Calculated properties

Compound & Space group & Method & √⟨u_a²⟩ of S at 298 K [angstrom] & √⟨u_b²⟩ of S at 298 K [angstrom] & rms vibrational amplitude of sulfur in the c direction at 298 K [angstrom] & √⟨u_a²⟩ of O at 298 K [angstrom] & √⟨u_b²⟩ of O at 298 K [angstrom] & rms vibrational amplitude of oxygen in the c direction at 298 K [angstrom] \\
\hline
monoclinic MnB$_2$S$_4$O$_{16}$ & P2$_1$/c & r²SCAN+U & 0.102 & 0.104 & 0.101 & 0.136 & 0.135 & 0.137 \\